Calculated properties

We ran MS2 on HfCoIr2Si4 (Pm) (+3% biaxial strain in the (001) plane) and found that its density of states within about 0.2 eV of the Fermi level is 0.308 states/eV per atom. When MoReS$_2$Se$_2$ (P3m1) (at 1.5 GPa) is calculated with PBE+D3(BJ), the density of states within about 0.2 eV of the Fermi level is 0.449 states/eV per atom. We ran GGA-PBE on TiTaAl$_6$ (P4/mmm) (-1% biaxial strain in the (001) plane) and found that its density of states within about 0.2 eV of the Fermi level is 0.265 states/eV per atom, its energy relative to the unstrained cell is 3.175 meV/atom and its mean in-plane stress, positive in tension is -3.130 GPa. When Cd4Se3S (Pm-3m) (on the lattice of Sn4Se3S) is calculated with GGA-PBE (remark: doubtful), the density of states within about 0.2 eV of the Fermi level is 0.180 states/eV per atom. We ran r²SCAN on PdNiSn2 (P21/m) and found that its density of states within about 0.2 eV of the Fermi level is 0.329 states/eV per atom. When TaOSe (Pmn2$_1$) is calculated with GGA-PBE, the density of states within about 0.2 eV of the Fermi level is 0.562 states/eV per atom. We ran GGA-PBEsol on La$_3$AlC (Pm$\bar{3}$m) and found that its density of states within about 0.2 eV of the Fermi level is 0.803 states/eV per atom. We ran GGA-PBE on Ba$_2$Ti$_2$N$_3$F$_3$ (Cm) (remark: doubtful) and found that its density of states within about 0.2 eV of the Fermi level is 0.266 states/eV per atom. When HfN (P63/mmc) is calculated with LDA, the density of states within about 0.2 eV of the Fermi level is 0.345 states/eV per atom. We ran GGA-PBE on Si3CGe2 (P3m1) (remark: doubtful) and found that its density of states within about 0.2 eV of the Fermi level is 0.131 states/eV per atom. We ran r²SCAN+rVV10 on MoRu$_4$ (P$\bar{6}$m2) and found that its density of states within about 0.2 eV of the Fermi level is 0.902 states/eV per atom. We ran LDA on Ti2SiGe (Pmma) (+3% biaxial strain in the (100) plane) and found that its density of states within about 0.2 eV of the Fermi level is 0.412 states/eV per atom, its energy relative to the unstrained cell is 10.66 meV/atom and its mean in-plane stress, positive in tension is 3.735 GPa. We ran GGA-PBEsol on MnCoPt$_3$Ni$_3$ (P$\bar{4}$m2) (-1.5% biaxial strain in the (001) plane) and found that its density of states within about 0.2 eV of the Fermi level is 1.331 states/eV per atom, its spin polarisation near the Fermi level is -47.28 % and its largest spin moment on one atom is 3.004 μB. When Sn2S2SeTe (P3m1) (+2% biaxial strain in the (0001) plane) is calculated with PBE+D3(BJ), the density of states within about 0.2 eV of the Fermi level is 0.226 states/eV per atom, the energy relative to the unstrained cell is 6.065 meV/atom and the mean in-plane stress, positive in tension is 1.942 GPa. When B2 RuTi is calculated with GGA-PBEsol, the density of states within about 0.2 eV of the Fermi level is 0.269 states/eV per atom and the mean Fermi velocity is 6.657 10⁵ m/s. When CoNiCu2 (P4mm) is calculated with GGA-PBEsol, the density of states within about 0.2 eV of the Fermi level is 0.702 states/eV per atom, the mean Fermi velocity is 3.492 10⁵ m/s, the spin polarisation near the Fermi level is -50.66 % and the largest spin moment on one atom is 1.571 μB. When ZrSeTe (P6$_3$mc) is calculated with LDA (remark: doubtful), the density of states within about 0.2 eV of the Fermi level is 0.226 states/eV per atom. When FeCoAs2 (Pmn21) (+2.4% biaxial strain in the (001) plane, other dimensions held) is calculated with GGA-PBE (remark: doubtful), the density of states within about 0.2 eV of the Fermi level is 0.398 states/eV per atom. We ran rVV10 on CuAl (R-3m) and found that its density of states within about 0.2 eV of the Fermi level is 0.317 states/eV per atom. When ordered Nb$_{0.25}$Ta$_{0.75}$ (P4/mmm) (on the lattice of NbMo3) is calculated with GGA-PBEsol, the density of states within about 0.2 eV of the Fermi level is 1.177 states/eV per atom and the mean Fermi velocity is 5.921 10⁵ m/s. We ran LDA on HfZr$_2$S$_6$ (Immm) and found that its density of states within about 0.2 eV of the Fermi level is 0.232 states/eV per atom. When VNb$_2$CN$_2$ (P$\bar{6}$m2) is calculated with WC, the density of states within about 0.2 eV of the Fermi level is 0.418 states/eV per atom. When MnNi (R$\bar{3}$m) is calculated with rVV10 (remark: not the ground state; doubtful), the density of states within about 0.2 eV of the Fermi level is 1.798 states/eV per atom and the mean Fermi velocity is 2.617 10⁵ m/s. We ran rev-vdW-DF2 on TaSnSe$_4$ (P2/m) and found that its density of states within about 0.2 eV of the Fermi level is 0.440 states/eV per atom. We ran r²SCAN on PdNi3 (P4/mmm) and found that its density of states within about 0.2 eV of the Fermi level is 1.343 states/eV per atom, its spin polarisation near the Fermi level is -75.41 % and its largest spin moment on one atom is 0.919 μB. We ran GGA-PBE on VNbN$_2$ (P3m1) and found that its density of states within about 0.2 eV of the Fermi level is 0.555 states/eV per atom and its mean Fermi velocity is 2.639 10⁵ m/s. When Fe2Pt3Ni3 (P4mm) (+1% biaxial strain in the (001) plane) is calculated with GGA-PBE, the density of states within about 0.2 eV of the Fermi level is 0.848 states/eV per atom, the spin polarisation near the Fermi level is -53.19 % and the largest spin moment on one atom is 3.156 μB. When B2 TiPt (Pm$\bar{3}$m) is calculated with r²SCAN, the density of states within about 0.2 eV of the Fermi level is 1.314 states/eV per atom and the mean Fermi velocity is 4.055 10⁵ m/s. When Nb$_3$Al$_5$ (Pmmm) is calculated with LDA, the density of states within about 0.2 eV of the Fermi level is 0.557 states/eV per atom. We ran r²SCAN on Fe$_7$Ru (P$\bar{6}$m2) (at 8 GPa) (remark: doubtful) and found that its density of states within about 0.2 eV of the Fermi level is 1.038 states/eV per atom. When NaLaPb2O6 (P4/mmm) is calculated with optB88-vdW (remark: doubtful), the density of states within about 0.2 eV of the Fermi level is 0.059 states/eV per atom. When MgCu$_2$ Laves phase is calculated with LDA (VWN), the density of states within about 0.2 eV of the Fermi level is 0.404 states/eV per atom.